Computed values

When Pb6SnSe7 (I4/mmm) is calculated with r²SCAN (remark: without LO-TO splitting), the highest optical phonon frequency at Γ is 152 cm^-1. When Hg5SSeTe3 (R3m) (-1% uniaxial strain along [0001]) is calculated with Stillinger-Weber (force field) (remark: without LO-TO splitting), the highest optical phonon frequency at Γ is 319 cm^-1.